First-principles data

Formula; Case; Functional; Remark; Vibrational frequency in the harmonic approximation [cm⁻¹]; 0→1 transition wavenumber (Morse oscillator estimate) [cm⁻¹]; Harmonic band position after H → D exchange [cm⁻¹]
amorphous SiO₂ with a surface OH density of 4.1 nm⁻²; "band of the antisymmetric C-H stretch of CH2 bonded to C and N (the lower in wavenumber of 2 such; one mode per cell) at the reacting site before the step (O)2Hf(NEtMe)2* + H2O → (O)2Hf(NEtMe)(OH)* + HNEtMe (earlier: Hf(NEtMe)4 binds at O-H and loses NEtMe as HNEtMe, then the grafted group loses NEtMe as HNEtMe to another O-H), 1.5 nm² per periodic cell"; r2SCAN+rVV10; "such values missed their lab check in r2SCAN+rVV10; one small patch, and a learned potential made the glass"; 2945; 2806; 2185